Task: estimate the r2SCAN ΔSCF on r2SCAN+rVV10 geometries result for a C atom (in C2H6AlO; bonded to 3 H and Al) of the adsorbed product of the step O-AlMe2* + N2O → O-AlMe(OMe)* + N2 (earlier: AlMe3 monomer binds at O-H and loses Me as CH4) on SiO2(101) (α-cristobalite, single SiOH: 4.9 nm⁻²) (adsorption density 0.61 nm⁻²) (remark: its lab check passed, but had no case like this; the product may have lower forms).
Answer: core-level C 1s binding energy (from the vacuum level of the adsorbate-free surface, calibrated to one measured line) 289.09 eV

Q: What does r2SCAN ΔSCF on r2SCAN+rVV10 geometries give for a C atom (bonded to 3 H and N; one of 8 alike) of intact adsorbed Hf(NMe2)4 on HfO2(-111) (monoclinic, hydroxylated, 2.3 terminal OH + 2.3 bridging OH + 2.3 H2O per nm²) (adsorption density 0.76 nm⁻²) (remark: its lab check passed, but had no case like this; at best metastable, as a reacted form is lower; a bond of the surface opens)?
A: The core-level C 1s binding energy (from the vacuum level of the adsorbate-free surface, calibrated to one measured line) is 290.06 eV.